Simulation summary

zinc-blende SiGe, P–vacancy complex ($\mathrm{P_{Ge}}$–$\mathrm{Va_{Ge}}$), atomically ordered alloy, net magnetization 0 μB/cell (q = +1), 1 μB/cell (q = 0), metastable structure at q = 0 by DD-r2SCAN (remark: the same atoms are lower as another defect; such values missed their lab check) => relaxation energy (charge +1, from the geometry of charge 0) 0.14 eV, Huang Rhys factor (charge +1, from the geometry of charge 0) 14, effective phonon energy (charge +1, along the +1/0 configuration coordinate) 10 meV, relaxation energy (charge 0, from the geometry of charge +1) 0.15 eV, Huang Rhys factor (charge 0, from the geometry of charge +1) 16, effective phonon energy (charge 0, along the +1/0 configuration coordinate) 10 meV
hydroxylated α-cristobalite SiO$_2$(101) (4.9 OH/nm², single silanols), etch step (*CH2)2(*O)SiF + H(g) → (*CH2)2SiF• + *OH (H• breaking the Si-O back bond, from the O side; CH2 in place of two of the site's O neighbours), in-plane cell area of 1.63 nm² by HSE06-D3(BJ)//r2SCAN+rVV10 (remark: this method missed its lab check on barriers; a lower path may exist; semilocal DFT tends to lower or remove radicals' barriers) => activation barrier (from the adsorbed state) 1.84 eV, transition-state energy (relative to the separated reactants) 1.79 eV, reverse barrier 0.64 eV
4H-SiC [No. 186], vanadium substituting for Si neighboring a vacant C site, on the hexagonal C and hexagonal Si sites, magnetic moment 0 μB in the -1 charge state and 1 μB in the -2 state, metastable configuration at charge -2 by r2SCAN (remark: such values missed their lab check) => relaxation energy (charge -1, from the geometry of charge -2) 0.30 eV, Huang Rhys factor (charge -1, from the geometry of charge -2) 4.6, effective phonon energy (charge -1, along the -1/-2 configuration coordinate) 54 meV, relaxation energy (charge -2, from the geometry of charge -1) 0.28 eV, Huang Rhys factor (charge -2, from the geometry of charge -1) 4.4, effective phonon energy (charge -2, along the -1/-2 configuration coordinate) 51 meV
zinc-blende GaAs, S–vacancy complex ($\mathrm{S_{As}}$–$\mathrm{Va_{Ga}}$), charge -1, spin 1/2, about Cs symmetry, nucleus: Ga with 4 As at 2.46 to 2.50 Å, 2.47 Å from the atom with the most spin, mean of 2 alike by DD-PBE0 on HSE06 geometries => net spin on the atom (in its Voronoi cell) 0.032 electrons
threefold-coordinated In atom (two P neighbors, one O neighbor, one dangling bond) near the Al$_2$O$_3$/In-terminated InP(001) interface, 0.4 Å into the InP from interface 2, the lower cation-terminated (001) face of InP against Al2O3, total charge 0, reaction: In-H + H2O → In-OH + H2 by r2SCAN (remark: one path at one site in one model; an end point may not be fully relaxed; the path dips below its start; not checked against measurements) => energy of the initial state relative to the neutral passivated site alone and H2O in the gas -0.55 eV
ferroelectric orthorhombic HfO$_2$, Y substituting for Hf ($\mathrm{Y_{Hf}}$), charge 0, spin 1/2, about C1 symmetry, nucleus: Hf with 7 O at 2.09 to 2.21 Å, 2.13 Å from the atom with the most spin by HSE06 (remark: a lower, rearranged state exists; the defect's images may have set the spin's place; the electron may be partly the host's own; the isotropic part lacks core polarization) => principal ¹⁷⁷Hf hyperfine value (smallest in size) -15.7 MHz, principal ¹⁷⁷Hf hyperfine value (middle in size) -16.0 MHz, principal ¹⁷⁷Hf hyperfine value (largest in size) -17.5 MHz
amorphous gallium zinc oxide with an atomic Ga:Zn ratio of 1:1, O atom (bonded to 3 Ga; 3.64 Å from the defect) at interstitial H (charge -1; as H on metal; nearest metals Zn at 1.7 Å, Ga at 1.8 Å, Zn at 3.1 Å, Zn at 3.2 Å and Ga at 3.2 Å) by LAK on r2SCAN geometries (remark: such values missed their lab check; a learned potential made the glass; usually not the lowest form at this charge) => quadrupole coupling C_Q of ¹⁷O 5.02 MHz
alpha-Al2O3 [R-3c], interstitial Co, charge -1 by r2SCAN (remark: such values missed their lab check, which had only other elements) => initial-state Al 2p binding-energy shift from the perfect crystal (one atom 2.1 Å from the defect's centre) -1.42 eV, initial-state Al 2p binding-energy shift from the perfect crystal (one atom 2.2 Å from the defect's centre) -0.75 eV, initial-state Al 2p binding-energy shift from the perfect crystal (one atom 2.3 Å from the defect's centre, the lower in value of 2 sorts there) -0.73 eV, initial-state Al 2p binding-energy shift from the perfect crystal (one atom 2.3 Å from the defect's centre, the higher in value of 2 sorts there) -0.62 eV, initial-state Al 2p binding-energy shift from the perfect crystal (one atom 2.5 Å from the defect's centre) -0.29 eV, initial-state Al 2p binding-energy shift from the perfect crystal (one atom 2.9 Å from the defect's centre) -0.48 eV
Si-I, Al–Al complex ($\mathrm{Al_{Si}}$–$\mathrm{Al_{Si}}$), spin magnetic moments of 1 and 0 μB in charge states -1 and -2, respectively by r2SCAN (remark: the pair isn't bound at some charges; one charge would lose its carrier to a band; this method missed its lab check) => transition level above valence band (-1/-2) 0.83 eV, transition level below conduction band (-1/-2) -0.05 eV
hexagonal GaN, Ca–F complex ($\mathrm{Ca_{Ga}}$–$\mathrm{F_{N}}$), q = 0, S = 1/2, approximately C1 symmetry by r2SCAN on HSE06 geometries (remark: this charge is never the stable one) => net spin on all the Ca atoms 0.07 electrons, net spin on all the F atoms 0.10 electrons, net spin on all the Ga atoms 0.48 electrons, net spin on all the N atoms 0.35 electrons
amorphous indium gallium oxide with an atomic In:Ga ratio of 2:1, Ga atom (bonded to 4 O; 3.18 Å from the defect) at interstitial H (charge -1; as H on metal; nearest metals In at 1.9 Å, In at 2.0 Å, In at 2.3 Å, Ga at 3.2 Å and In at 3.3 Å) by LAK on r2SCAN geometries (remark: such values missed their lab check; a learned potential made the glass; usually not the lowest form at this charge) => quadrupole coupling C_Q of ⁷¹Ga 12.8 MHz
amorphous indium zinc oxide with an atomic In:Zn ratio of 2:1, In atom (bonded to 6 O; 2.68 Å from the defect) at interstitial H (charge +1; as a hydroxyl; nearest metals In at 2.6 Å, In at 2.7 Å, In at 3.0 Å, In at 3.1 Å and In at 3.1 Å) by LAK on r2SCAN geometries (remark: such values missed their lab check, which had only other elements; a learned potential made the glass; includes a lasting rearrangement of the glass; the sign means little, as η is near 1) => quadrupole coupling C_Q of ¹¹⁵In 250 MHz
slab model of the monoclinic Hf$_{0.5}$Zr$_{0.5}$O$_2$ (001) surface (P21/c, free-standing, 6 cation layers), Hf and Zr on alternating planes, 2×1 lateral cell, bare faces, 1 Sr_Hf + 1 V_O in each 53 Å² cell, dopants at the film centre by PBEsol on r2SCAN+rVV10 geometries (remark: not checked against measurements; its sign can depend on which middle layer the dopants took) => change on doping in the vacuum-level step (face with the higher vacuum level before doping minus face with the lower vacuum level before doping) -0.52 eV
CoCl adsorbate on Si-terminated CoSi$_2$(111) bearing 10.8 H atoms nm⁻², A = 1.12 nm² by r2SCAN+rVV10//rev-vdW-DF2 (remark: the same calculation in rev-vdW-DF2 missed its lab check on clean surfaces) => formation energy (against Co(s), HCl(g) and H2(g)) -1.08 eV, change in adsorption energy from the clean surface (positive if weaker) -0.03 eV
bare wurtzite ZnO(10-10), ordered monolayer of the thiol C7H8S (R-SH → RS* + H*, R = benzyl, H* on a surface anion), 3.98 molecules per nm², 2 per cell by optB88-vdW on rev-vdW-DF2 geometries (remark: this kind of calculation missed its lab check; such changes were mostly too negative) => change in work function on coating (the step in the vacuum level, with no band bending) -0.63 eV
antipolar orthorhombic (Pbca) Hf0.25Zr0.75O2 with La on 6.25% of the cation sites and compensating vacancies on 1.56% of the O sites, stress-free, one quasi-random Zr23Hf7La2O63 cell by r2SCAN+rVV10 (remark: not checked against measurements) => shortest edge of the pseudocubic cell 5.051 Å, middle edge of the pseudocubic cell 5.120 Å, longest edge of the pseudocubic cell 5.279 Å